rev-vdW-DF2 run on decomposition of chemisorbed or physisorbed Ti(NH3)I3 to surface-bound Ti(NH2)I3 and H on N/Ti-terminated TiN(100) (remark: this method puts whole depositions too far uphill) finished: reaction energy at infinite separation of the adsorbed species = -0.52 eV